Simulation summary

formula & space group & method & bulk modulus B0 [GPa] \\
\hline
Hf2N2O & P1, No. 1 & r²SCAN & 226 \\